Simulation summary

| Formula | System | Functional | Remark | Result |
|---|---|---|---|---|
| baddeleyite-type hafnia | Sr atom occupying a Hf lattice site (Sr_Hf), charge -1, spin 1/2, about C1 symmetry, nucleus: Sr with 7 O at 2.28 to 2.48 Å, part of the defect, 2.38 Å from the atom with the most spin | PBEsol on HSE06 geometries | this charge is never the stable one; the isotropic part lacks core polarization | isotropic HFC of ⁸⁷Sr -13.0 MHz; b(⁸⁷Sr) (hyperfine convention A∥ = a + 2b) -5.94 MHz |
| low quartz (silicon dioxide) | O–Ge complex (O_i–Ge_Si), in its lowest form at each charge | hybrid DFT (HSE06) | not checked against measurements | formation energy relative to the unstrained crystal at -1.5% hydrostatic volume strain, charge -2, Fermi energy at the valence band edge 113 meV; formation energy relative to the unstrained crystal at +1.5% hydrostatic volume strain, charge -2, Fermi energy at the valence band edge -114 meV; formation energy at -2% (001) biaxial strain relative to the unstrained crystal, charge state -2, Fermi level at the valence band maximum 403 meV; formation energy at +2% (001) biaxial strain relative to the unstrained crystal, charge state -2, Fermi level at the valence band maximum -418 meV; change in defect formation energy at -1% strain under uniaxial stress along [100] for charge state -2, most favorable orientation, Fermi level at the VBM 83 meV; change in defect formation energy at +1% strain under uniaxial stress along [100] for charge state -2, most favorable orientation, Fermi level at the VBM -132 meV |
| Si(110) surface with each outermost Si atom capped by one H atom | Ru atom (bonded to 4 O) of intact adsorbed RuO4, coverage 0.80 per nm² | PBEsol ΔSCF on r2SCAN+rVV10 geometries | its lab check passed, but had no case like this; its calibration, in a metal, may not carry over; at best metastable, as a reacted form is lower; a bond of the surface opens; less sure, as electrons probably drifted into a level that the hole pulls down; functionals disagree widely; less sure for a transition metal in a compound | Ru 3d5/2 BE (vs. E_vac of the adsorbate-free surface, one-point calibration to experiment) 288.22 eV |
| glassy ZrO2 | reaction Zr-O + CH3OH → Zr-OCH3 + H-O of one molecule with one Zr-O bond, at one 2.02 Å bond picked for a low transition state, with the attacked Zr bonded to 6 O, and the leaving O to 3 Zr at angles of 130° and 132° to the bond, in the product | r2SCAN+rVV10 | a learned potential made the glass; other bonds change too; the attacked bond doesn't fully break | distance of the departing oxygen atom from the attacked zirconium atom 2.28 Å; Zr···O separation of the attacked centre and the guest molecule's O 2.37 Å; distance between the attacking molecule's oxygen and the transferring hydrogen 2.49 Å; r(leaving O···transferred H) 0.98 Å |
| interstitial O in amorphous In-Ga-Zn oxide (In:Ga:Zn = 2:1:2) | at a site where it rests at charge 0 as a peroxide ion, with O bonded to Zn at 1.95 Å, In at 2.14 Å, and O bonded to In at 2.17 Å, In at 2.34 Å | DD-PBE0 | a learned potential made the glass; not checked against measurements, and a related check on crystals missed; a single hole may be bound too weakly; one site in one model | (-/0) defect level below the bottom of the conduction band 0.60 eV |
| atomic F on the Ru(10-10) surface | 1.4 F atoms/nm², most stable site | rev-vdW-DF2 | - | frozen-host frequency of the lowest-lying of the three vibrational modes of the fluorine atom 102 cm⁻¹; wavenumber ν̃ of the second highest of three localised fluorine vibrations in a static lattice 184 cm⁻¹; F vib. freq. (fixed host, max. of 3 modes) 388 cm⁻¹ |